Computed values

## Sr+Mo co-substituted HfO₂ with the tetragonal P42/nmc structure (cation-site fractions: 6.25% Sr, 6.25% Mo), stress-free, one quasi-random Hf28Sr2Mo2O64 cell
r2SCAN+rVV10 results
remark: the tetragonal cell is distorted, and is tetragonal only on average
mean Bader charge of Sr: 1.60 e
mean Bader charge of Hf: 2.74 e
mean Bader charge of Mo: 2.82 e
mean Bader charge of O: -1.33 e